r²SCAN+SOC predicts that Y2RuFeSi2 (space group #115) has an average DOS within approximately ±0.4 eV of the Fermi level of 0.699 states/eV per atom.